DFT results

Ga₂Se₂Te (I4₁md), +0.5% axial strain in the [001] direction | HSE06 | computed smallest direct gap: 2.647 eV | energy relative to the unstrained cell: 0.090 meV/atom | uniaxial stress, positive in tension: 0.195 GPa
LaSi₂TaO₈ (I-4) | r2SCAN | computed smallest direct gap: 3.635 eV
Mg₄GeTe₃S₂ (Cm), in the unit cell of Mg₄GeSe₃S₂ | HSE06 | computed smallest direct gap: 0.961 eV
Al₂AsBi (I-42d) | LDA | computed smallest direct gap: 0.545 eV
ordered Sc₀.₅Al₀.₅N (Pmmm) | LAK | computed smallest direct gap: 1.333 eV
Sr6SiGeO2 (Imm2), at 1.5 GPa | HSE06 | computed smallest direct gap: 0.564 eV
InGa₃Al₂P₆ (Cm) | optB86b-vdW | computed smallest direct gap: 1.498 eV
Li₄HF₃ (Pm-3m) | DSH | computed smallest direct gap: 11.38 eV
ordered Ge₀.₅Si₂.₅N₄ (F-43m) | evGW0@r²SCAN | computed smallest direct gap: 5.186 eV
Mg6GeO8 (Fm-3m) | HSE06 | computed smallest direct gap: 6.211 eV
AuCdI₃ (C2/m) | r²SCAN+D3(BJ) | computed smallest direct gap: 1.535 eV
KAs₄O₆I (P6/mmm) | r²SCAN0 | computed smallest direct gap: 5.182 eV
LiCdP (R-3m) | evGW@r²SCAN | computed smallest direct gap: 1.739 eV [lab value: LiCdP (half-Heusler, F-43m): band gap = 1.3 eV]
Ca₂PF (Pmmn), under biaxial strain of +3% in the (001) plane, other dimensions fixed | PBEsol+D3 | computed smallest direct gap: 1.208 eV
B2NP (R3m) | r2SCAN | computed smallest direct gap: 1.623 eV
beta-plumbic oxide (P4₂/mnm), (100) in-plane biaxial strain of +1.2% | PBEsol (remark: doubtful: the gap is so narrow that the bands may be crossed or inverted) | computed smallest direct gap: 0.080 eV
ScInAlN₃ (P-3m1) | DD-r²SCANH | computed smallest direct gap: 2.794 eV
wurtzite-derived Mg₂SbN₃ | GW (G₀W₀@r²SCAN) | computed smallest direct gap: 2.902 eV
ordered Mg₀.₅Cd₀.₂₅Zn₀.₂₅O (R-3m) | PBEsol | computed smallest direct gap: 1.751 eV
BaNiBr₆ (R-3m) | HSE06 (remark: doubtful) | computed smallest direct gap: 0.751 eV
ordered AlP₀.₅Sb₀.₅ (R3m) | HSE06 | computed smallest direct gap: 1.075 eV
Sc₂GaN₃ (I4/mmm), (001) in-plane biaxial strain of +2% | HSE06 | computed smallest direct gap: 1.604 eV | mean in-plane stress, positive in tension: 6.598 GPa
ordered Hg₀.₅Zn₀.₅Se₀.₇₅Te₀.₂₅ (Cm), (001) in-plane biaxial strain of +1.2% | HSE06 | computed smallest direct gap: 0.705 eV
calcium dioxide (C2/c), (001) in-plane biaxial strain of -4.5% | GW (G₀W₀@r²SCAN) | computed smallest direct gap: 6.209 eV
CsRbZnTe (F-43m) | r²SCAN+D3(BJ)-ATM | computed smallest direct gap: 2.302 eV
MgAcGeBr (R-3m), at 1.5 GPa | LDA | computed smallest direct gap: 0.913 eV
Hf₂N₂S (P-3m1), pressure: 8 GPa | HSEsol | computed smallest direct gap: 2.887 eV
RbLi₂AsBr₆ (R-3) | PBE0 | computed smallest direct gap: 4.717 eV
InSiS₃ (P-31m), (0001) in-plane biaxial strain of +1% | HSE06+D3 | computed smallest direct gap: 2.930 eV | energy relative to the unstrained cell: 2.093 meV/atom | mean in-plane stress, positive in tension: 1.563 GPa
ordered Mg₀.₅Hg₀.₅SnAs₁.₅P₀.₅ (P1), under biaxial strain of +2.25% in the (001) plane, other dimensions fixed | r2SCAN (remark: doubtful: the gap is so narrow that the bands may be crossed or inverted) | computed smallest direct gap: 0.097 eV
MgGa2GeN4 (Pm), on the lattice of MgAl2GeN4 | r²SCAN0 | computed smallest direct gap: 4.274 eV
Ga₂Y₃N₅ (R3m) | HSE06 | computed smallest direct gap: 2.140 eV